Simulation summary

According to HSE06, a Ni dopant on an Al site (Ni_Al) in wurtzite AlN (total magnetic moment 2 μB for q = -1 and 1 μB for q = -2) (remark: such energies were too low in their lab check) has a vertical emission energy for radiative electron capture at charge state -1 of 0.20 eV, an E_opt (vertical), electron photoionization to the conduction band from charge -2 of 1.54 eV, a vertical transition energy for radiative hole capture, initial charge state -2 of 4.06 eV and a vertical absorption energy for exciting a valence band electron to the defect at charge -1 of 5.39 eV.

According to r²SCAN+rVV10, wurtzite Al0.67Sc0.33N with Lu on 12.5% of the cation sites (stress-free, one quasi-random Al26Sc16Lu6N48 cell, lowest unconstrained path found for polarization reversal in 48 formula units) has a VTS per cation of 24.00 Å³, a lattice parameter ratio c/a of the transition-state structure of 1.389 and a computed energy band gap (at the transition state) of 2.12 eV.

At the r²SCAN+rVV10 level, the reaction HfCp(NMe2)3 → Hf(C5H5)(NMe2)2* + NMe2* (HfCp(NMe2)3 = (cyclopentadienyl)tris(dimethylamido)hafnium) at a full inhibitor layer of bis(dimethylamino)dimethylsilane (bound by SiMe2(NMe2)2 → SiC4H12N* + C2H6N*; 1.3 per nm²) on bare W(110) (1.48 nm² cell) (remark: not checked against measurements; the inhibitors move aside, over an unknown barrier) shows a reaction energy with the products still adsorbed, referenced to the separated reactants of 1.13 eV.

At the r²SCAN+rVV10 level, planar-constrained hexagonal h-GaN with 12.5% of the cations replaced by Zn and 12.5% by Ti (σ = 0, single SQS configuration, Ga₃₆Zn₆Ti₆N₄₈) (remark: not checked against measurements) shows a total energy relative to the wurtzite structure of 330.5 meV per formula unit.

According to r²SCAN+rVV10, a Mo interstitial defect (Moᵢ) in GeAsSe [Pnna, no. 52] (remark: this charge state isn't settled) has a nearest-neighbour Mo–Ge distance, charge state -3 of 2.46 angstrom and a nearest-neighbour Mo–Ge distance, charge state -4 of 2.47 angstrom.

According to HSE06-D3(BJ)//r²SCAN+rVV10, bis(ethylcyclopentadienyl)ruthenium adsorbed on a full inhibitor layer of trimethoxy(phenyl)silane (bound by SiPh(OMe)3 + H* → SiC8H11O2* + CH4O; 2.1 per nm²) on a-SiO₂ with an OH site density of 4.1 sites/nm² (1.45 nm² supercell) (remark: not checked against measurements; one patch of a glass that a learned potential made; the slab has a lower form) has a molecular adsorption energy (negative if bound) of -0.77 eV.

At the r²SCAN with HSE06 band edges level, a Cu interstitial defect (Cuᵢ) in tetragonal BaTiO₃ [P4mm, no. 99] (remark: the perfect host is probably unstable at 0 K; a further charge may be stable; a lower state may be missing) shows a max. stable charge state q of 3 e and a lowest stable net charge of 0.00 e.

At the HSE06 level, Hf₅Sn₃ [P6₃/mcm, no. 193] (r2SCAN-relaxed structure) shows a product of bulk resistivity and electron mean free path for current along a, with constant mean free path of 35.7 ×10⁻¹⁶ Ω m², a ρ₀λ product along c (constant mean free path approximation) of 19.4 ×10⁻¹⁶ Ω m² and a resistivity scaling figure of merit ρλ (constant-λ approximation, from orientation-averaged σ) of 27.9 ×10⁻¹⁶ Ω m².

According to r2SCAN, off-center Co on Zr's site in ZrSi2 [Cmcm] (remark: not checked against measurements) has a formation energy relative to the most stable Co site in the extreme Zr-rich limit, where a native defect has zero formation energy of 2.88 eV, a formation energy relative to the most stable Co site in the extreme Si-rich limit, where a native defect has zero formation energy of 0.00 eV and a relative formation energy of Co (most stable site = 0) at chemical potentials midway between the two limits of 0.53 eV.

At the RPBE on rescaled r²SCAN geometries level, migration of the O interstitial in TaN [P6̄m2, no. 187] (remark: not checked against measurements; a lower path may have been missed) shows a classical migration barrier in the [001] direction (no zero-point correction) of 3.73 eV and an activation energy for migration parallel to [001] including r2SCAN zero-point energy of 3.68 eV.

According to ωB97M-V//ωB97X-D3(BJ), the product complex of the gas-phase silylation MoOF4 + SiH4 → MoO(SiH3)F3 + HF (singlet) (remark: not checked against measurements) has an enthalpy change from the free reactants at 298 K of 64.3 kJ/mol.

At the r²SCAN-D4//ωB97X-D3(BJ) level, the gas-phase dissociative ionization e⁻ + InCl2(NEt2) → InCl(NEt2)⁺ + Cl + 2 e⁻ (remark: not checked against measurements) shows a minimum energy thermochemically required for the reaction at 0 K of 10.55 eV.

At the LAK on r²SCAN geometries level, P42/mnm SnO₂ containing 5.7×10²⁰ Sb atoms/cm³ in place of 2.08% of the Sn atoms (periodic charge-neutral doping, pristine r2SCAN lattice constants, SOC not included) (remark: the same calculation in HSE06 missed its lab check) shows a conductivity effective mass along c (pristine host, rigid-band model, same electron density) of 0.309 mₑ and an optical mass tensor component normal to c for undoped host bands rigidly filled to the same electron density of 0.376 mₑ.

At the r2SCAN level, Ag diffusion by exchange with a vacancy in WC [P6̄m2, no. 187] (occupying the C lattice site, associated with a missing C atom) (remark: not checked against measurements; the host rearranges differently round the pair and the lone vacancy) shows a vacancy–solute binding energy, positive for attraction of 0.72 eV.

According to PW6B95-D3(BJ)//ωB97X-D3(BJ), the gas-phase abstraction Ir(MeCp)(chd) + Cl → Ir(cyclo[C(CH2)CHCHCHCH])(chd) + HCl (chd: 1,3-cyclohexadiene) (remark: the same calculation in ωB97M-V missed its lab check on transition metals' reaction enthalpies) has a reaction enthalpy ΔHr (298 K) of -50.5 kJ/mol.

According to LDA on PBEsol geometries, Hf randomly substituted for Al in Al₃Hf [I4/mmm, no. 139] (D0₂₂ structure, 6.2 defects per 100 lattice sites, i.e. 8% of the Al sublattice) has an electronic density of states at the Fermi energy, N(EF) of 0.45 states/(eV atom).